First-principles data

Sr5Au2O8 (space group I4/mmm), at 600 K | DFT-r2SCAN | ω at 50% κph accumulation: 52 1/cm | ω at 90% κph accumulation: 261 1/cm
rorisite (CaClF) (space group P4/nmm), at 600 K | DFT-r2SCAN | ω at 50% κph accumulation: 104 1/cm | ω at 90% κph accumulation: 269 1/cm
PdAlCr4S8 (space group I-4m2), at 600 K | DFT-r2SCAN | ω at 50% κph accumulation: 53 1/cm | ω at 90% κph accumulation: 155 1/cm
monoclinic As1 Cu2 P3 Si2 (space group C2), at 300 K | DFT-r2SCAN | ω at 50% κph accumulation: 50 1/cm | ω at 90% κph accumulation: 113 1/cm
tetragonal Be2 Ge1 O7 Pr2 (space group P4̄2₁m), at 600 K | DFT-r2SCAN | ω at 50% κph accumulation: 56 1/cm | ω at 90% κph accumulation: 148 1/cm
olivine-type CaMnGeO₄, at 600 K | r2SCAN+U | ω at 50% κph accumulation: 55 1/cm | ω at 90% κph accumulation: 152 1/cm
tetragonal Be1 Cd1 P4 Sn2 (space group I4̄), at 600 K | DFT-r2SCAN | ω at 50% κph accumulation: 41 1/cm | ω at 90% κph accumulation: 89 1/cm
orthorhombic Mn1 S3 Sr2 (space group Pnma), at 600 K | DFT-r2SCAN | ω at 50% κph accumulation: 50 1/cm | ω at 90% κph accumulation: 123 1/cm
rhombohedral bismuth scandate (space group R3̄), at 300 K | DFT-r2SCAN | ω at 50% κph accumulation: 45 1/cm | ω at 90% κph accumulation: 297 1/cm
rhombohedral Nb3 O6 Ti1 (space group R3̄), at 300 K | r2SCAN+U | ω at 50% κph accumulation: 64 1/cm | ω at 90% κph accumulation: 125 1/cm
double perovskite NaLa₂OsO₆, at 600 K | DFT-r2SCAN | ω at 50% κph accumulation: 46 1/cm | ω at 90% κph accumulation: 126 1/cm
Bi2NiAlO6 (space group R3), at 600 K | r2SCAN+U | ω at 50% κph accumulation: 48 1/cm | ω at 90% κph accumulation: 179 1/cm